Computed values

crystal	space group	theory	remark	highest zone-center phonon frequency [cm⁻¹]
SrInSnH	P3m1	GGA-PBEsol	without LO-TO splitting	1084
CdPb$_2$Se$_3$	P$\bar{3}$m1	vdW-DF-C09	without LO-TO splitting	157
Ti$_2$Pt$_2$Ni$_2$InAl	P$\bar{4}$m2	r²SCAN	without LO-TO splitting	326
TiV5	C2/m	MACE-MPA-0 (machine-learned potential)	without LO-TO splitting	251